[r²SCAN] AsC2GeZr4, (11-20) thin film, thickness ~8 Å, Sc replacing the outermost Zr atoms: average DOS within approximately ±0.2 eV of the Fermi level = 0.333 states/eV per atom
[HISS+SOC] In2IrRh(1 1 0) surface in Fm-3m, no. 225, slab thickness = 11.3 Å: average DOS within approximately ±0.2 eV of the Fermi level = 0.332 states/eV per atom
[HSE] SnTa8(1 1 0) surface in I4/mmm, no. 139, slab thickness = 20.8 Å: average DOS within approximately ±0.2 eV of the Fermi level = 0.764 states/eV per atom
[r²SCAN] Zr3Ti3SiAs2 in P-62m: average DOS within approximately ±0.2 eV of the Fermi level = 0.363 states/eV per atom
[WC] AlCaF6(0 0 1) surface in Fm-3m, no. 225, slab thickness = 4.0 Å: average DOS within approximately ±0.2 eV of the Fermi level = 1.602 states/eV per atom
[r2SCAN+SOC] GePtSn(1 1 0) surface in F-43m, no. 216, slab thickness = 11.0 Å (remark: doubtful): average DOS within approximately ±0.2 eV of the Fermi level = 0.392 states/eV per atom
[r2SCAN+SOC] NbW4 in C2/m, no. 12: average DOS within approximately ±0.2 eV of the Fermi level = 0.363 states/eV per atom
[DFT-LDA] CoCuPt2, (110) thin film, thickness ~8 Å, Al replacing the outermost Co atoms: average DOS within approximately ±0.2 eV of the Fermi level = 0.829 states/eV per atom, spin polarization near the Fermi level = -38.99 %, largest on-site spin moment = 1.834 Bohr magnetons
[vdW-DF2] NO2Zr6(0 0 1) surface in Pnnm, no. 58, slab thickness = 9.7 Å: average DOS within approximately ±0.2 eV of the Fermi level = 0.771 states/eV per atom
[r2SCAN+D3(BJ)] TaW2S6 in Cm: average DOS within approximately ±0.2 eV of the Fermi level = 0.286 states/eV per atom
[PBEsol+SOC] TiTaO4 in P2/c, (010) surface, 5.6 Å film: average DOS within approximately ±0.2 eV of the Fermi level = 0.513 states/eV per atom, largest on-site spin moment = 0.769 Bohr magnetons, maximum absolute site-resolved orbital moment m_orb = 0.054 Bohr magnetons
[SOGGA] MgPd4Pt(0 1 0) surface in Cmmm, no. 65, slab thickness = 5.8 Å: average DOS within approximately ±0.2 eV of the Fermi level = 1.252 states/eV per atom